DFT results

Within PBEsol on HSE06 geometries, the (W_Hf–Sr_Hf) defect complex in monoclinic hafnium oxide (charge -1, spin 1/2, about C1 symmetry, nucleus: W with 7 O at 1.88 to 2.23 Å, part of the defect and with the most spin) (remark: transition-metal guests' couplings missed their lab check; much of the isotropic part may be the PAW potential's error; the PAW potential made test molecules' isotropic parts too large; the orbital term is left out, and may be large; the isotropic part lacks core polarization) is found to have an A_iso(¹⁸³W) of -115 MHz.